Compound	System	Method	Remark	Mean bond length of P [Å]	Shortest bond of P [Å]	Effective coordination number of P	Largest displacement of P from its ideal site [Å]	Mean bond length of Ti [Å]	Shortest bond of Ti [Å]
rutile TiO2 with 1 P for Ti and 1 N for O in 8 formula units	lowest arrangement found, stress-free, space group P1	r²SCAN+rVV10	not checked against measurements	1.575	1.551	3.9	0.68	1.941	1.779